Calculated properties

We ran PBEsol on Pb3STeSe (C2/m) and found that its v_t (polycrystal) is 1.856 km/s and its Debye temperature from elastic wave velocities is 200.0 K.

When ZnAsInS4 (Imma) is calculated with PBEsol, the average electronic part of the relative permittivity is 10.24 and the long-wavelength index of refraction (isotropic average) is 3.199.

When Cu3Ni (R-3m) is calculated with PBEsol, the electronic density of states near the Fermi level (within about 0.2 eV) is 0.508 states/eV per atom and the ⟨v_F⟩ is 5.475 10⁵ m/s.

We ran TM on Zr6CO5 (P4/mmm) and found that its formation energy from the elements is -2.29 eV atom⁻¹.